DFT results

[optPBE-vdW] trigonal In4Sr2Ba3(10-11) (P-3m1, trigonal), slab thickness = 18.4 Å (remark: doubtful: it includes the strain energy of another functional's geometry): surface energy = 0.7 J/m^2
[DFT (PBEsol)] CaPt6B2 (P6/mmm): average volume per atom = 16 Å³/atom
[DFT (r2SCAN)] hexagonal Ru5Ta(10-10) (P-62m, hexagonal), slab thickness = 8.2 Å: workfunction = 4.5 eV
[DFT (r2SCAN)] NiS2, (100)-oriented slab, approx. thickness 9 Å, O instead of the outermost S: workfunction = 5.4 eV